Simulation summary

At the DFT (r2SCAN) level, the Sc-Ir-Zn compound Sc2Ir3Zn (P-3m1, No. 164) shows a real dielectric function ε1(633 nm) of -4.8 and an imaginary part of the dielectric constant at a wavelength of 633 nm of 17.